Calculated properties

WC gives ordered Ga₀.₂₅Al₀.₇₅N [P3m1, No. 156] (+1.6% uniaxial deformation along [0001]) a volume of 10.9 Å³ per atom.
PBE+U predicts that the Gd-Pd-Ga compound GdPdGa [Pbcm, No. 57] has a largest spin moment on one atom of 6.960 μB.
WC predicts that 3C-SiC [F-43m, No. 216] (+1.5% uniaxial deformation along [110]) has a hole mass (harmonic mean over directions) of 0.485 m_e. Experiment gives unstrained SiC (3C, F-43m) a hole mass of 0.45 m_e.
MACE-MPA-0 (machine-learned potential) predicts that the Hf-Zr-Sn compound Hf₄Zr₃Sn [Pmm2, No. 25] has a bulk modulus of 98 GPa.